4H-SiC, antisite C on the Si sublattice neighboring antisite Si on the C sublattice (CSi–SiC), 4H polytype, charge +1, Cs symmetry, local vibrational mode: the 5th highest of 5, mostly of atoms other than the defect's C and Si, in a phonon gap by r²SCAN (remark: its lab check passed, but had no case like this) -> harmonic vibrational frequency shift on substituting ³⁰Si for the defect's ²⁸Si -0.5 1/cm
cubic ZnSe, Cl at the Se position neighboring N at the Se position (ClSe–NSe), charge 0, Cs symmetry, local vibrational mode: the 2nd highest of 4 by r²SCAN -> Δω_harm (¹⁴N → ¹⁵N at the defect N) -16.9 1/cm
zincblende GaAs, S at the As position neighboring Si at the Ga position (SAs–SiGa), charge 0, C3v symmetry, local vibrational mode: the 2nd highest of 3, shared by the defect's S and Si, 2-fold degenerate by r²SCAN -> Δω_harm (³²S → ³⁴S, defect S atom) -3.4 1/cm, harmonic vibrational frequency shift on substituting ³⁰Si for the defect's ²⁸Si -6.2 1/cm
quartz-type GeO2, P at the Ge position neighboring Y at the Ge position (PGe–YGe), charge 0, C1 symmetry, local vibrational mode: the 8th highest of 9, mostly of atoms other than the defect's P, in a phonon gap by r²SCAN (remark: its lab check passed, but had no case like this) -> harmonic wavenumber shift Δν for ¹⁸O-for-¹⁶O substitution at one oxygen atom 1.49 Å from the defect's phosphorus -9.6 1/cm
θ-Al2O3 [#12], Mg at the Al position neighboring N at the O position (MgAl–NO), charge +1, at a 3-fold site of O, C1 symmetry, local vibrational mode: the only one, mainly a stretch of O-N by r²SCAN (remark: its lab check passed, but had no case like this) -> Δω_harm (¹⁴N → ¹⁵N at the defect N) -18.6 1/cm, harmonic wavenumber shift Δν for ¹⁸O-for-¹⁶O substitution at one oxygen atom 1.40 Å from the defect's nitrogen -23.4 1/cm
hafnium zirconium oxide (HfZrO4) [#7], N at the O position neighboring W at the Hf position (NO–WHf), polar orthorhombic phase, Hf and Zr in alternate (001) planes, charge +3, at a 3-fold site of O, C1 symmetry, local vibrational mode: the highest of 2, mainly a stretch of W-N by r²SCAN (remark: its lab check passed, but had no case like this; the structure may be metastable in r2SCAN) -> Δω_harm (¹⁴N → ¹⁵N at the defect N) -24.2 1/cm, harmonic wavenumber shift Δν for ¹⁸O-for-¹⁶O substitution at one oxygen atom 1.46 Å from the defect's nitrogen -2.9 1/cm
wurtzite GaN [#186], B at the Ga position neighboring the Ga self-interstitial (B_Ga–Ga_i), charge 0, Cs symmetry, local vibrational mode: the 4th highest of 4, in a phonon gap by r²SCAN (remark: its lab check passed, but had no case like this) -> harmonic vibrational frequency shift on substituting ¹⁰B for the defect's ¹¹B 13.0 1/cm
CaF2 [Fm-3m], Na on Ca's site next to interstitial H, charge 0, C2v symmetry, local vibrational mode: the highest of 4, an asymmetric F-H-F stretch by r²SCAN -> Δω_harm (H→D at the defect) -444.4 1/cm, harmonic isotopic frequency ratio ω_H/ωD (D substituted for the H atom of the defect) 1.386
zinc-blende GaP [F-43m], N on P's site next to Si on Ga's site, charge -1, Cs symmetry, local vibrational mode: the 2nd highest of 8 by r²SCAN -> Δω_harm (¹⁴N → ¹⁵N at the defect N) -17.7 1/cm
o-HfO2 [#29], Y at the Hf position neighboring an interstitial H atom (Y_Hf–H_i), charge 0, C1 symmetry, local vibrational mode: the highest of 2, mainly a stretch of O-H by r²SCAN -> Δω_harm (H→D at the defect) -979.9 1/cm, harmonic isotopic frequency ratio ω_H/ωD (D substituted for the H atom of the defect) 1.376, harmonic wavenumber shift Δν for ¹⁸O-for-¹⁶O substitution at one oxygen atom 0.97 Å from the defect's hydrogen -11.1 1/cm
CuAu-type InGaAs2, Si at the In position neighboring a Ga vacancy (SiIn–VGa), In and Ga in alternate (001) planes (the real alloy is mostly random), charge -2, C1 symmetry, local vibrational mode: the highest of 3 by r²SCAN -> harmonic vibrational frequency shift on substituting ³⁰Si for the defect's ²⁸Si -10.5 1/cm
zincblende ZnS [#216], interstitial H atom (H_i), charge +1, C3v symmetry, local vibrational mode: the 3rd highest of 4 found about its light atoms, 2-fold degenerate, in a phonon gap by r²SCAN (remark: its lab check passed, but had no case like this; less sure, as it changed much with one k-point) -> Δω_harm (H→D at the defect) -13.8 1/cm, harmonic isotopic frequency ratio ω_H/ωD (D substituted for the H atom of the defect) 1.059
diamond-cubic Ge, C substitutional neighboring an interstitial H atom (C_Ge–H_i), at the measured lattice, charge 0, C3v symmetry, local vibrational mode: the 2nd highest of 4, a bend or wag of H across its bond to C, 2-fold degenerate by r²SCAN -> Δω_harm (H→D at the defect) -237.3 1/cm, harmonic isotopic frequency ratio ω_H/ωD (D substituted for the H atom of the defect) 1.338, harmonic vibrational frequency shift on substituting ¹³C for the defect's ¹²C -2.5 1/cm
rhombohedral LaAlO3 [R-3c], N on O's site next to a vacancy of O, charge +3, C1 symmetry, local vibrational mode: the only one found about its light atoms, mainly a stretch of Al-N by r²SCAN (remark: its lab check passed, but had no case like this; may lie within the host's longitudinal optical band) -> Δω_harm (¹⁴N → ¹⁵N at the defect N) -5.3 1/cm
bixbyite In2O3, O self-interstitial neighboring the O self-interstitial (O_i–O_i), charge -2, C1 symmetry, local vibrational mode: the 5th highest of 5 by r²SCAN (remark: its lab check passed, but had no case like this; may lie within the host's longitudinal optical band) -> Δω_harm (¹⁶O → ¹⁸O at both defect O atoms) -3.9 1/cm
zincblende AlAs [#216], C at the As position neighboring Te at the As position (CAs–TeAs), charge 0, Cs symmetry, local vibrational mode: the 13th highest of 13 found about its light atoms, mostly of atoms other than the defect's C, in a phonon gap by r²SCAN (remark: its lab check passed, but had no case like this; further local modes may be missing) -> harmonic vibrational frequency shift on substituting ¹³C for the defect's ¹²C -0.5 1/cm